hexagonal SnNi3(0001) surface, 4.2 Å film by RPBE → density of electronic states g(E) within roughly 0.2 eV on either side of the Fermi level 1.416 states/eV per atom
monoclinic Ni2FeBr6 in C2/m, 2D form, 1 layer by rev-vdW-DF2 → work function φ 5.51 eV
trigonal NiPtTe2(10-10) surface in P-3m1, 10.8 Å film by DFT (PBE) → density of electronic states g(E) within roughly 0.2 eV on either side of the Fermi level 0.625 states/eV per atom
Zr2TaC2N in I4/mmm, neutral N vacancy, 30-atom cell by r2SCAN meta-GGA → average displacement of first-nearest-neighbor atoms away from the defect site 0.090 Å, maximum change in position of a host atom 0.133 Å